DFT results

The O vacancy at the I1 stacking fault on (0001) in ZnO in P63mc (charge 0) was studied in r2SCAN meta-GGA, where its relaxation volume at a bulk-like site far from the fault plane equals -9.8 Å³.

Within r²SCAN+rVV10, a free-standing Hf$_{0.5}$Zr$_{0.5}$O$_{2}$ slab (parent phase: polar orthorhombic Pca21, orientation: (001), cation layers: 6) (polar axis c, Hf and Zr in alternate planes, with 1 × (3 O replaced by 2 N) on each face per 26 Å² cell, faces named by its polarization as cut) (remark: not checked against measurements; the film left that phase as it relaxed, and what it became depends on the search) is found to have an effective co-ordination number of cation layer 1, counting inwards from the face with positive bound polarisation charge of 4.8, an effective co-ordination number of cation layer 2, counting inwards from the face with positive bound polarisation charge of 5.8, an effective co-ordination number of cation layer 3, counting inwards from the face with positive bound polarisation charge of 6.7, an effective co-ordination number of cation layer 4, counting inwards from the face with positive bound polarisation charge of 6.7, an effective co-ordination number of cation layer 5, counting inwards from the face with positive bound polarisation charge of 5.8 and an effective co-ordination number of cation layer 6, counting inwards from the face with positive bound polarisation charge of 4.8.

Si-Si bond cleavage in Si(OH)$_{3}$-SiH$_{3}$ (a cluster model of silicon) by F⁻ in aqueous solution (no further explicit waters, etchant at 1 mol/L, associative path) was studied in r²SCAN-D4/SMD//B3LYP-D4 (remark: this method missed its lab check; with so few waters the separated reactants lie too high, so the etchant seems too reactive), where its Gibbs energy change ΔG for forming the prereaction complex from the separated reactants at 25 °C equals -54.5 kJ mol⁻¹, its G$_{rel}$ of the 1st TS (forming Si–F bond, 25 °C, zero at separated reactants) equals -30.1 kJ mol⁻¹, its G(first intermediate, adduct) − G(separated reactants) at 25 °C equals -55.3 kJ mol⁻¹, its Gibbs free energy of TS2 (Si–Si bond cleavage) relative to the separated reactants at 25 °C equals -46.3 kJ mol⁻¹, its relative free energy of the bond-cleaved second intermediate bearing a new group on its center (25 °C, sum of isolated reactants set to zero) equals -62.9 kJ mol⁻¹ and its free energy of the H-transfer transition state TS3 relative to the isolated reactants at 25 °C equals -68.7 kJ mol⁻¹.

Within HSE06 hybrid DFT, the carbon self-interstitial in zinc-blende silicon carbide (3C polytype, charge 0, spin 1, about D2d symmetry, nucleus: Si with 4 C at 1.78 to 1.89 Å, 1.78 Å from the atom with the most spin, mean of 4 alike) (remark: the isotropic part lacks core polarization) is found to have a smallest-magnitude principal value of the ²⁹Si hyperfine tensor of -43.4 MHz, a ²⁹Si principal hyperfine coupling constant (intermediate in magnitude) of -43.8 MHz and a largest-magnitude principal component of A(²⁹Si) of -56.2 MHz.

Within rev-vdW-DF2, CCC(CH3)CO adsorbed on Ru(10-15) (remark: this method missed its lab check) is found to have a formation energy E$_{f}$ with respect to gaseous CH$_{4}$, H$_{2}$O and H$_{2}$ of 4.27 eV.

SiH* on ScSi(010) (Sc/Si termination, cell with c < a < b) was studied in rev-vdW-DF2 (remark: the program warned about an electronic state), where its nearest-neighbor distance from adsorbate Si to surface Si equals 2.32 angstrom, its d(Si_ads–Sc_surf), shortest equals 2.87 angstrom and its adsorbate Si–H bond length equals 1.63 angstrom.

a (111) superlattice composed of the perovskites SrTiO$_{3}$ and BaZrO$_{3}$ (3/1 cation monolayers per period, unstressed, P1 phase, a ≤ b ≤ c in pseudocubic notation) was studied in DFT (PBEsol) (remark: not checked against measurements; functionals disagree on how polar it is; the cell is polar, so this may be a frozen ferroelectric's response; its symmetry isn't settled; omits the quantum motion that keeps real SrTiO3 non-polar), where its formal-charge ionic polarization equals 9.1 μC/cm2.

An O atom (bonded to 1 Ga and 3 Zn; 3.87 Å from the defect) at an O vacancy (charge +2; the missing O was bonded to 2 Ga and 2 Zn; nearest metals Zn at 2.1 Å, Ga at 2.3 Å, Ga at 2.4 Å, Zn at 2.4 Å and Ga at 2.9 Å) in low-density amorphous InGaZnO$_{4}$ (5.53 g/cm³) was studied in LAK on r²SCAN geometries (remark: such values missed their lab check; a learned potential made the glass), where its ¹⁷O NMR quadrupolar coupling parameter C_Q equals 1.43 MHz.